Computed values

Cd3Zn2Se3Te2 (space group P1), Bi_Se (next to 4 Cd), on 1 of 9 sublattice sites | r2SCAN | length of lattice vector a 4.329 angstrom | unit-cell edge length b 6.119 angstrom | c lattice constant 11.61 angstrom | avg. dopant–NN distance (4 neighbors) 2.810 angstrom | ΔV/V (per-atom volumes) 1.715 %
MgCoCrS4 (space group Imma), Al_Cr, on 1 of 4 sublattice sites | r2SCAN | length of lattice vector a 7.035 angstrom | unit-cell edge length b 7.065 angstrom | c lattice constant 9.985 angstrom | avg. dopant–NN distance (6 neighbors) 2.398 angstrom | ΔV/V (per-atom volumes) -0.018 %
Fe2ZnAl (space group I-4m2) | r2SCAN | length of lattice vector a 3.639 angstrom | c lattice constant 7.676 angstrom | crystallographic density Dx 6.668 g/cm^3 | average nearest-neighbor distance 2.573 angstrom | shortest nearest-neighbor distance 2.573 angstrom
La3Rh9P2 (space group P-3m1), S_P, on 1 of 4 sublattice sites | r2SCAN | length of lattice vector a 6.162 angstrom | c lattice constant 7.398 angstrom | avg. dopant–NN distance (6 neighbors) 2.266 angstrom | ΔV/V (per-atom volumes) 0.042 %
TiPt8, thin film exposing the (100) face, thickness: approx. 8 Å | PBEsol | length of lattice vector a 3.892 angstrom | unit-cell edge length b 8.299 angstrom | average nearest-neighbor distance 2.680 angstrom | thickness d from the bottommost to the topmost atom 6.826 angstrom
MoMnFeAl (space group F-43m), Cu_Mn, on 1 of 8 sublattice sites | r2SCAN | length of lattice vector a 5.825 angstrom | avg. dopant–NN distance (8 neighbors) 2.540 angstrom | ΔV/V (per-atom volumes) 0.449 %
BaSrAgBi (space group F-43m) | HSE06 | length of lattice vector a 8.262 angstrom | crystallographic density Dx 6.382 g/cm^3 | average nearest-neighbor distance 3.577 angstrom | shortest nearest-neighbor distance 3.577 angstrom
NiFe (space group R3m) | r2SCAN | length of lattice vector a 2.515 angstrom | c lattice constant 49.24 angstrom